First-principles data

BEEF-vdW gives rhombohedral CrAlH6 (R-3) an average volume per atom of 9.1 A^3/atom.
HSE06+D3(BJ) predicts that rhombohedral Ca2IrNi (R3m) has a calculated energy band gap of 0.00 eV.
DFT-r2SCAN predicts that tetragonal SiPtO4 (I41md) has a ΔE_f of -1.69 eV/atom.
DFT-PBEsol predicts that tetragonal NbMoRu (P4/nmm) has a DOS within ~0.2 eV of E_F of 0.764 states/eV per atom, a G_VRH of 90.72 GPa, a VRH Young's modulus of 242.4 GPa, an elastic stiffness c11 of 399.8 GPa, an elastic stiffness c12 of 185.0 GPa and an elastic stiffness c13 of 173.3 GPa.
PBEsol+D3(BJ) gives F (P63/m) (at 2 GPa) an average volume per atom of 13.5 A^3/atom.
PET-OMat-S (machine-learned potential) predicts that monoclinic Ga2STe2 (Cc) has a G_VRH of 16.27 GPa, a VRH Young's modulus of 38.89 GPa, a ν_H of 0.195, a polycrystalline P-wave velocity of 3.030 km s⁻¹, a transverse wave speed c_T in a polycrystalline solid of 1.865 km s⁻¹ and a θ_D from elastic constants of 196.6 K.
TM predicts that cubic LiGaC (F-43m) has a ΔE_f of 0.07 eV/atom.
PET-OMAD-S (machine-learned potential) predicts that trigonal Al3NPAs (P3m1) (+0.5% biaxial strain parallel to (11-20)) has an average volume per atom of 17.6 A^3/atom.
DFT-r2SCAN predicts that tetragonal Hf4AlPb (I422) has a DOS within ~0.2 eV of E_F of 0.553 states/eV per atom.
r2SCAN+rVV10 predicts that tetragonal Sr2MnTeO6 (I4/m) (remark: not the ground state) has a net magnetization of 0.50 Bohr magnetons per atom.
DFT-r2SCAN predicts that orthorhombic SrCaMg4Si2Sn2 (Amm2) (constrained to the SrCaMg4Ga2Sn2 lattice) has an average nearest-neighbor distance ⟨d_NN⟩ of 2.875 Å and a mean Si-site bond distance (CN = 5) of 2.739 Å.
LDA+U gives tetragonal MnZnS2 (P-4m2) a hole effective mass (harmonic mean over directions) of 0.749 m_0, a G_VRH of 18.43 GPa, a VRH Young's modulus of 46.55 GPa, a max. Γ phonon freq. (computed cell) of 316.8 cm-1, a maximum local spin moment of 4.326 μB and a ν_H of 0.263.